1. tetragonal Pb2ZrTiO6 (space group P4mm, tetragonal), N on the O site (next to 1 Zr), substitution level 1/24: WC (remark: doubtful: the moment doesn't fit the electron count, so bands are partly filled on this k-mesh) net μ_spin per cell 0.704 Bohr magnetons, highest spin magnetic moment among all atomic sites 0.417 Bohr magnetons
2. rhombohedral ordered W0.8Mo0.2 (space group R-3m, rhombohedral): r²SCAN density of states within about 0.4 eV of the Fermi energy 0.459 states/eV per atom
3. AgCuAl2 (space group P4mm), (110) surface, 5.9 Å film: GGA-PBEsol vacuum work function 4.45 eV
4. monoclinic Ge2ZrTiO8 (space group P2/m, monoclinic): r²SCAN (remark: doubtful: it includes the strain energy of another functional's geometry) heat of formation -2.64 eV atom⁻¹
5. HfSiO4 (space group I-4m2), (100) surface, 7.5 Å film: GGA-PBE ionization potential 5.96 eV
6. monoclinic Mo3Al3SiGe2 (space group C2, monoclinic): r²SCAN crystallographic density Dx 6.819 g/cm^3, mean nearest-neighbour distance 2.591 Å, a 4.791 Å, b-axis lattice constant 8.296 Å, cell parameter along the c axis 6.643 Å, β (conventional cell) 90.22 °
7. PdNi2 (space group P-3m1), neutral Ni-on-Pd antisite, 27-atom cell: GGA-PBE density of states within about 0.4 eV of the Fermi energy 1.511 states/eV per atom, spin polarization near the Fermi level -67.96 %, net μ_spin per cell 16.03 Bohr magnetons, highest spin magnetic moment among all atomic sites 0.768 Bohr magnetons
8. hexagonal Mg2PtSi (10-10) surface (space group P6_3/mmc, hexagonal), film thickness 7.4 Å: GGA-PBE vacuum work function 3.58 eV
9. orthorhombic WMoSe2Te2 (space group Pmn2_1, orthorhombic), sheet, layer number N = 1: LDA (remark: doubtful) ionization potential 4.90 eV
10. MgCl2, sheet: GGA-PBEsol ionization potential 7.53 eV
11. monoclinic ZrSnS4 (space group P2/m, monoclinic): r²SCANh calculated minimum direct band gap 1.325 eV
12. trigonal K3Ta2NbO9 (space group P-3m1, trigonal), neutral Ta vacancy defect, periodic cell with 30 atoms: RPBE net μ_spin per cell 5 Bohr magnetons, highest spin magnetic moment among all atomic sites 0.870 Bohr magnetons
13. tetragonal WGeSi (space group I4mm, tetragonal): revPBE (remark: doubtful: the average over energy may be far from the value at the Fermi level itself, and can even change the other way) density of states within about 0.4 eV of the Fermi energy 0.190 states/eV per atom
14. rhombohedral In2NAs (space group R3m, rhombohedral), O on the N site, biaxially strained by -2% in the ordered crystal's own (0001) plane, 1 out of 7: GGA-PBE density of states within about 0.4 eV of the Fermi energy 0.248 states/eV per atom
15. Pt2GeSi, (100) film, about 7 Å thick ({110} on the underlying tetragonal axes): SCAN (remark: doubtful) vacuum work function 5.13 eV
16. triclinic Fe2SbAsS2 (010) surface (space group P-1, triclinic), film thickness 5.4 Å: WC (remark: doubtful) vacuum work function 4.39 eV
17. cubic LiF (space group Fm-3m, cubic): GGA-PBEsol static εr 9.4; vs experiment: static permittivity 9.3 (NaCl structure, single crystal, 298 K)
18. Cs2SiF6 (space group Fm-3m), neutral Cu interstitial, 36-atom cell: r²SCAN maximum host-atom displacement 0.009 Å
19. monoclinic ordered W0.5Mo0.5S2 (space group Pm, monoclinic): PBE+D3(BJ) a 5.467 Å, b-axis lattice constant 3.156 Å, cell parameter along the c axis 6.289 Å
20. PbHgTe2 (space group P3m1), sheet, 1 layer: LDA ionization potential 5.46 eV
21. fcc Ir (space group Fm-3m, cubic), neutral native Ir interstitial, 27-atom supercell, referenced to the pure elements: GFN1-xTB (tight binding) formation energy E_f 4.90 eV
22. monoclinic ordered NiGe0.5Si0.5 (001) surface (space group P2_1/m, monoclinic), film thickness 5.8 Å: GGA-PBE (remark: doubtful) total density of states (TDOS) at EF 0.581 states/eV per atom
23. TiZr2SnS8 (space group C2/m): optB86b-vdW V/N 22.3 Å³ per atom
24. hexagonal YGa2 (space group P6/mmm, hexagonal): r²SCAN density of states within about 0.4 eV of the Fermi energy 0.400 states/eV per atom